Al2Se3 in Cc, start: r²SCAN, carriers: holes by G₀W₀@r²SCAN, with spin-orbit coupling where it matters, averaged at 300 K => ⟨mh*⟩ (G₀W₀) 1.51 mₑ